{"formula": "uncoated NiAl(110) substrate", "case": "ordered monolayer of the thiol C2H6S (R-SH → RS* + ½ H2, R = ethyl), Γ = 4.33 molecules nm⁻², 1/cell", "xc": "rev-vdW-DF2", "remark": "this kind of calculation missed its lab check", "d_SAM (top uncoated-surface atom to top adsorbate atom, excl. H) [Å]": 3.6}
{"formula": "bare Al(111)", "case": "ordered monolayer of the phosphonic acid C4H11O3P (R-PO(OH)2 → RPO3H* + ½ H2, R = butyl), 4.84 molecules per nm², 1 per cell", "xc": "rev-vdW-DF2", "remark": "this kind of calculation missed its lab check", "d_SAM (top uncoated-surface atom to top adsorbate atom, excl. H) [Å]": 7.4}